First-principles data

formula	symmetry	method	remark	result
Pt-Co-Al compound Pt2CoAl4	P4/mmm	MACE-MPA-0 (machine-learned potential)	without LO-TO splitting	ω_max(Γ) 349 1/cm
Ca2HFBr2	P-4m2	MS2	-	electron band mass 0.64 m_e